DFT results

With hybrid DFT (HSE06), we obtain for SnAl2ZnN4 [P1] a calculated E_gap of 1.92 eV.